A neutral Sn vacancy in ScAgSn2 (P4/mmm) was studied in r2SCAN, where its vacancy-induced change in total magnetic moment equals 0.00 μ_B.
A neutral S vacancy in rhombohedral ZnIn2S4 (R3m) was studied in r2SCAN+rVV10, where its vacancy-induced change in total magnetic moment equals 0.00 μ_B.
Within r2SCAN+U, a neutral Mn vacancy defect in MnZnF₆ (R3̄, rhombohedral) is found to have a vacancy-induced change in total magnetic moment of -5 μ_B.
Within r2SCAN, a neutral Co vacancy in Fe2Co3Ge (P-3m1) is found to have a vacancy-induced change in total magnetic moment of -2.77 μ_B.
Within r2SCAN+rVV10, a neutral Al vacancy defect in AlMg₂AgTe₄ (I4̄2m, tetragonal) is found to have a vacancy-induced change in total magnetic moment of 1 μ_B.
Within r2SCAN+rVV10, a neutral Zn vacancy defect in BeZn₂O₃ (Cmc2₁, orthorhombic) is found to have a vacancy-induced change in total magnetic moment of 2 μ_B.
Within r2SCAN, a neutral Ba vacancy in Ba3Pt2Zn2As4 (P-3m1) is found to have a vacancy-induced change in total magnetic moment of 0.00 μ_B.
Within r2SCAN+U, a neutral Mo vacancy defect in beta′-MoO₃ is found to have a vacancy-induced change in total magnetic moment of 2 μ_B.
Within HSE06, a neutral O vacancy defect in Ti₂PbO₆ (Pbcn, orthorhombic) is found to have a vacancy-induced change in total magnetic moment of 0.00 μ_B.
Within r2SCAN, a neutral Zn vacancy defect in ordered Cd₀.₂₅Zn₀.₇₅O (P3m1, trigonal) is found to have a vacancy-induced change in total magnetic moment of 1.04 μ_B.
A neutral O vacancy defect in ScLuO₃ (P6₃cm, hexagonal) was studied in r2SCAN, where its vacancy-induced change in total magnetic moment equals 0.00 μ_B.
A neutral Au vacancy defect in AuCuTe₄ (P2/c, monoclinic) was studied in r2SCAN+rVV10, where its vacancy-induced change in total magnetic moment equals 0.00 μ_B.